Compound; Space group; Case; Method; Result
ZrTi3As2; I4mm; (001) surface; the study of adsorption in HSE06+D4 (starting from r2SCAN's structures); "adsorption energy of OH by HSE06+D4 -1.80 eV; adsorption energy of Cl by HSE06+D4 -2.63 eV; adsorption energy of Cl less that of OH by HSE06+D4 -0.83 eV"
(100)-oriented orthorhombic Tl2GeO3 surface; Cmc21; -; the study of adsorption in HSE06+D4 (starting from r2SCAN's structures); adsorption energy of OH by HSE06+D4 1.85 eV
ilmenite-type NaNbO3; R-3; (0001) surface; the study of adsorption in HSE06+D4 (starting from r2SCAN's structures); adsorption energy of OH by HSE06+D4 2.36 eV
(010)-oriented orthorhombic MgZrMo3O12 surface; Pna21; -; the study of adsorption in HSE06+D4 (starting from r2SCAN's structures); adsorption energy of OH by HSE06+D4 1.39 eV